crystal & space group & functional & remark & result \\
\hline
Zr15BiO32 & P1 & PBE0 & with spin-orbit coupling & E_hull (compound itself excluded from the hull) 26 meV atom⁻¹ \\
YAlGeO5 & Pbam & DFT-r2SCAN & - & E_hull (compound itself excluded from the hull) 16 meV atom⁻¹; cohesive energy (E_coh) 6.22 eV atom⁻¹ \\
HfGeTe3 & Pnma & r2SCAN+rVV10 & with spin-orbit coupling & E_hull (compound itself excluded from the hull) 43 meV atom⁻¹ \\
PtPb2 & I4/mcm & r2SCAN+rVV10 & with spin-orbit coupling & E_hull (compound itself excluded from the hull) 67 meV atom⁻¹ \\